Calculated properties

At the r2SCAN+rVV10 level, CsSbO$_3$ (space group R-3, No. 148) shows a crystal density of 5.43 g/cc, a decomposition energy (negative if stable) of -1 meV per atom and a cohesion energy of 4.19 eV atom⁻¹.
According to r2SCAN+U, LiMn10O20 (space group C2/c) has a magnetic moment per atom of 1.00 μB per atom.
According to r2SCAN+rVV10, Ag2HgGeSe3S (space group P1) has a calculated band gap of 0.79 eV.
At the r²SCAN level, LuNi4As2 (space group P42/mnm) shows a K$_0$ of 166 GPa.
According to r²SCAN, AlFe$_7$ (space group I4/mmm, No. 139) has a volume per atom of 11.9 Å³/atom.
According to r²SCAN, the (111) surface of PdPt3 (space group I4/mmm) has a surface energy per unit area of 1.83 J m⁻².
According to r²SCAN, paraelectric LiNbO3 (space group R-3c) has a crystal density of 4.62 g/cc, a decomposition energy (negative if stable) of 32 meV per atom and a cohesion energy of 6.07 eV atom⁻¹. Measurements on LiNbO3 (R3c) find a density of 4.647 g/cm³ (single crystal, congruent composition).
According to r²SCAN, the scheelite-type MoSrO$_4$(001) surface (space group I4$_1$/a, No. 88) has a valence band maximum below the vacuum level of 7.40 eV.